Simulation summary

orthorhombic Ca5Ir (Pnma) / DFT-r2SCAN / magnetic moment 0.00 μB per atom
In2AlP3 (Imm2) / r2SCAN+rVV10 / magnetic moment 0.00 μB per atom
orthorhombic MnNi4 (Cmmm) / r2SCAN+rVV10 / magnetic moment 1.25 μB per atom; vs expt.: Ni0.8Mn0.2 (alloy): saturation moment per atom = 0.43 μB (96 K, at elevated temperature, not extrapolated to 0 K, magnetization)
monoclinic CsTaI6 (C2/c) / r2SCAN+rVV10 / magnetic moment 0.00 μB per atom
Ti6Ga2O (P-3m1) / DFT-r2SCAN / magnetic moment 0.00 μB per atom
CdGeP2 chalcopyrite / r2SCAN+rVV10 / magnetic moment 0.00 μB per atom
Li3LaAs2 (P-3m1) / HSE06+D3 / magnetic moment 0.00 μB per atom
BaSrNi (P21/m) / r2SCAN+rVV10 / magnetic moment 0.00 μB per atom
Bi4P3Te (Pm) / DFT-r2SCAN / magnetic moment 0.00 μB per atom
orthorhombic Ca2Ga3 (Cmcm) / DFT-r2SCAN / magnetic moment 0.00 μB per atom
Hf2TcRh (Fm-3m) / DFT-r2SCAN / magnetic moment 0.00 μB per atom
triclinic Cu8AuGa7O16 (P1) / DFT-r2SCAN / magnetic moment 0.06 μB per atom
tetragonal Cu2GaAlTe4 (I-4) / r2SCAN+rVV10 / magnetic moment 0.00 μB per atom
monoclinic PbCu16Si7Se16S8 (Pm) / r2SCANh / magnetic moment 0.00 μB per atom
ScMoB4 (Immm) / DFT-r2SCAN / magnetic moment 0.00 μB per atom
rhombohedral Ba4ZnO (R-3m) / DFT-r2SCAN (remark: the magnetic order is undecided) / magnetic moment 0.00 μB per atom
Cu14ZnIn (P4/mmm) / DFT-r2SCAN / magnetic moment 0.00 μB per atom
tetragonal GdIn (P4/mmm) / DFT-r2SCAN / magnetic moment 0.00 μB per atom
monoclinic Bi5Se5S2 (C2/m) / r2SCAN+rVV10 / magnetic moment 0.00 μB per atom
monoclinic Hg2TeBr3 (P21/c) / r2SCAN+D4 / magnetic moment 0.00 μB per atom
orthorhombic CuB4O7 (Cmcm) / r2SCAN+U / magnetic moment 0.00 μB per atom
rock-salt MnO (Fm-3m) / r2SCAN+U / magnetic moment 0.00 μB per atom
monoclinic Nb18Ga11Sb (C2) / DFT-r2SCAN / magnetic moment 0.00 μB per atom
YPd3S4 (Pm-3n) / r2SCAN+rVV10 / magnetic moment 0.00 μB per atom